First-principles data

AsGaO$_{2}$S (space group P4mm) | HSE06+D3 | mean atomic volume: 13.9 Å³ per atom